With r²SCAN + a Boltzmann size-effect model, we obtain for NiCaN (P42/mmc) ((100) top surface, current in that plane and perpendicular to [010], single crystal with fully diffuse surfaces) (remark: not checked against measurements; its bulk resistivity comes from a calculation that missed its lab check) a thin-film resistivity at 295 K and 5 nm thickness of 475 uOhm cm, a thin-film resistivity at 295 K and 10 nm thickness of 314 uOhm cm and a thin-film resistivity at 295 K and 20 nm thickness of 222 uOhm cm.